DFT results

1. Zr<sub>6</sub>Fe<sub>2</sub>In (#71): r2SCAN electrons per atom (filled shells, In 5p) 2.6, band centre from the Fermi level (filled shells, In 5p) -2.25 eV
2. SrMgAu<sub>2</sub>Al<sub>2</sub> (#164): r2SCAN electrons per atom (filled shells, Au 5d) 9.7, band centre from the Fermi level (filled shells, Au 5d) -5.41 eV, electrons per atom (filled shells, Al 3p) 2.8, band centre from the Fermi level (filled shells, Al 3p) -2.87 eV